We ran DFT-PBEsol on In4TeS (Cm) (1:1 superlattice) and found that its average distance d_avg from Te to the 6 nearest atoms is 3.046 Å and its average distance d_avg from S to the 6 nearest atoms is 2.937 Å.
We ran DFT-HSE06 on PbSnTeSe (Pm) (1:1 superlattice) and found that its average distance d_avg from Te to the 6 nearest atoms is 3.247 Å and its average distance d_avg from Se to the 6 nearest atoms is 3.199 Å.
We ran DFT-r2SCAN on Zr4TeSe (C2/m) and found that its average distance d_avg from Te to the 6 nearest atoms is 2.899 Å.
When In4HgSeTeS (P2/m) (1:1 superlattice) is calculated with DFT-r2SCAN, the average distance d_avg from Te to the 6 nearest atoms is 3.050 Å and the average distance d_avg from S to the 6 nearest atoms is 2.918 Å.